Calculated properties

We ran r²SCAN + Kubo-Greenwood on PBEsol geometries on Rh50Ti50 with an amorphous structure (melt-quenched, static structure) (remark: this method missed its lab check on glasses; a learned potential made the glass) and found that its ρ0 is 193 uOhm cm. We ran r²SCAN + Kubo-Greenwood on PBEsol geometries on Hf randomly substituted for Ir in iridium (space group #225) (concentration of 12.0 per 100 host sites, no thermal vibrations, isotropic average) (remark: spin-orbit coupling, which is left out, would probably raise it) and found that its residual electrical resistivity is 46.4 uOhm cm and its residual electrical resistivity normalized by defect concentration is 3.9 μΩ cm per % of sites. We ran r²SCAN + Kubo-Greenwood on PBEsol geometries on boron atoms inserted at random interstitial positions in ruthenium monoaluminide (space group #221) (concentration of 6.1 per 100 host sites, no thermal vibrations, isotropic average) (remark: not checked against measurements) and found that its residual electrical resistivity is 19.1 uOhm cm and its residual electrical resistivity normalized by defect concentration is 3.1 μΩ cm per % of sites. We ran PBEsol + Kubo-Greenwood on Zr randomly substituted for Ru in elemental ruthenium (space group #194) (concentration of 6.2 per 100 host sites, no thermal vibrations, isotropic average) and found that its residual electrical resistivity is 27.4 uOhm cm and its residual electrical resistivity normalized by defect concentration is 4.4 μΩ cm per % of sites. When Ru30Si45N25 with an amorphous structure (melt-quenched, static structure) is calculated with r²SCAN + Kubo-Greenwood on PBEsol geometries (remark: this method missed its lab check on glasses; the true value may be far higher, owing to localization; glasses richer in Si come out far too low; quenched so fast that a real film may be bonded otherwise; a learned potential made the glass), the ρ0 is 781 uOhm cm. We ran r²SCAN + Kubo-Greenwood on PBEsol geometries on Rh randomly substituted for W in wolfram (space group #229) (concentration of 3.0 per 100 host sites, no thermal vibrations, isotropic average) and found that its residual electrical resistivity is 19.8 uOhm cm and its residual electrical resistivity normalized by defect concentration is 6.6 μΩ cm per % of sites. We ran LDA + Kubo-Greenwood on PBEsol geometries on Ta randomly substituted for Ti in titanium(III) nitride (space group #225) (concentration 6% on the titanium sublattice, 2.9 per 100 sites overall, frozen ions, orientationally averaged) (remark: the extrapolation to zero broadening is over 20% unsure; spin-orbit coupling, which is left out, could raise it) and found that its residual electrical resistivity is 1.4 uOhm cm and its residual electrical resistivity normalized by defect concentration is 0.49 μΩ cm per % of sites. We ran r²SCAN + Kubo-Greenwood on PBEsol geometries on S randomly substituted for N in zirconium(III) nitride (space group #225) (concentration 6% on the nitrogen sublattice, 2.9 per 100 sites overall, frozen ions, orientationally averaged) and found that its residual electrical resistivity is 9.4 uOhm cm and its residual electrical resistivity normalized by defect concentration is 3.3 μΩ cm per % of sites. We ran r²SCAN + Kubo-Greenwood on PBEsol geometries on Zn randomly substituted for Si in nickel monosilicide (space group #62) (concentration 12% on the silicon sublattice, 6.2 per 100 sites overall, frozen ions, orientationally averaged) (remark: a cell changed shape, which a film might not allow) and found that its residual electrical resistivity is 21.6 uOhm cm and its residual electrical resistivity normalized by defect concentration is 3.5 μΩ cm per % of sites.